Experimentally, BaCl2 (Pnma) has a cohesive energy of 1282 kJ/mol, or 4.429 eV per atom (298 K, standard enthalpy of atomisation). Within diffusion Monte Carlo on cohesion (with LDA's fixed nodes), cubic BaCl2 (Fm-3m) is found to have a cohesive energy by diffusion Monte Carlo of 4.54 eV per atom.
Within diffusion Monte Carlo on cohesion (with LDA's fixed nodes), PBrCl4 (P4/nmm) is found to have a cohesive energy by diffusion Monte Carlo of 2.35 eV per atom.
Within diffusion Monte Carlo on cohesion (with LDA's fixed nodes), NaLi5S3 (Imm2) is found to have a cohesive energy by diffusion Monte Carlo of 3.46 eV per atom.
Li2CaC4 (Pnma) was studied in diffusion Monte Carlo on cohesion (with LDA's fixed nodes), where its cohesive energy by diffusion Monte Carlo equals 5.13 eV per atom.